[r2SCAN+rVV10] vacuum-separated ZrO2 (100) slab containing 6 cation planes and constructed from the non-centrosymmetric orthorhombic structure (space group Pca2_1), peroxide-type oxygen adsorption on both sides, 1 O per side per 26 Å² cell, polar c-axis (remark: not checked against measurements; it may have no barrier to the lower form; only metastable): mean bond length of peroxide O bound to 2 cations (at the surface) = 2.21 Å, mean Bader charge of peroxide O bound to 2 cations (at the surface) = -0.69 e
[r2SCAN+rVV10] slab model of the monoclinic HfO2 (001) surface (P21/c, free-standing, 6 cation layers), 2 O_ads (peroxide)/26 Å² on each face (remark: not checked against measurements): mean bond length of peroxide O bound to 2 cations (at the surface) = 2.13 Å, mean Bader charge of peroxide O bound to 2 cations (at the surface) = -0.69 e
[r2SCAN+rVV10] vacuum-separated Hf0.5Zr0.5O2 (100) slab containing 6 cation planes and constructed from the non-centrosymmetric orthorhombic structure (space group Pca2_1), polar c axis, alternating Hf and Zr planes, 2 O adsorbed as peroxide on each surface per 26 Å² cell (remark: not checked against measurements): mean bond length of peroxide O bound to 2 cations (at the polarization's positive face) = 2.13 Å, mean Bader charge of peroxide O bound to 2 cations (at the polarization's positive face) = -0.69 e